formula, symmetry, system, method, remark, result
ZrCu4Cd, F-43m, -, r²SCAN-L, -, density of electronic states g(E) within roughly 0.2 eV on either side of the Fermi level 0.254 states/eV per atom
HfZrSTeSe2, Pm, -1.5% biaxial strain in the (100) plane, LDA, -, density of electronic states g(E) within roughly 0.2 eV on either side of the Fermi level 0.155 states/eV per atom
FeIn2, Fddd, -, optB88-vdW, not the ground state, density of electronic states g(E) within roughly 0.2 eV on either side of the Fermi level 0.908 states/eV per atom; spin polarization near E_F -52.11 %; maximum site-projected spin moment 2.146 μB
TiMo2Mn, F-43m, -, AM05, -, density of electronic states g(E) within roughly 0.2 eV on either side of the Fermi level 0.684 states/eV per atom; mean Fermi velocity ⟨v_F⟩ 4.218 10⁵ m/s
body-centered cubic elemental silver, -, at 10 GPa, AM05, -, density of electronic states g(E) within roughly 0.2 eV on either side of the Fermi level 0.262 states/eV per atom; mean Fermi velocity ⟨v_F⟩ 14.31 10⁵ m/s
VAl4, Im-3m, -, r2SCAN, doubtful, density of electronic states g(E) within roughly 0.2 eV on either side of the Fermi level 0.560 states/eV per atom
Mn2Fe5In, I4/mmm, -, optB88-vdW, -, density of electronic states g(E) within roughly 0.2 eV on either side of the Fermi level 1.304 states/eV per atom; spin polarization near E_F 16.17 %; maximum site-projected spin moment 2.472 μB
RuZrVN2, R3m, -, r2SCAN, -, density of electronic states g(E) within roughly 0.2 eV on either side of the Fermi level 0.499 states/eV per atom; spin polarization near E_F 27.94 %; maximum site-projected spin moment 1.833 μB